{"formula": "Ir(111) with a quarter monolayer of O adsorbed at fcc hollows in a (2×2) pattern", "case": "surface Ir atom (bonded to H and 9 Ir; 1.2 Å below the adsorbate-free surface's top heavy atom) beside reacted SiH3(NEt2) (split into C4H11NSi (on Ir and O), OH (with O from the slab, with no bond to the surface) and H (on Ir)), adsorbate coverage of 0.98 per nm²", "xc": "PBEsol ΔSCF on r2SCAN+rVV10 geometries", "remark": "its lab check passed, but had no case like this; other products may be lower", "Ir 4f7/2 BE (vs. E_F, one-point calibration to experiment) [eV]": 60.44, "Ir 4f7/2 BE shift from the substrate signal [eV]": -0.37}